Calculations on Rh at the Cu Σ3 (111)[1-10] symmetric tilt GB (fcc) (one solute atom per 0.66 nm²) with DFT-r2SCAN (remark: this method missed its lab check) yield an E_seg,min (from a bulk Cu substitutional site, negative if bound) of 0.04 eV.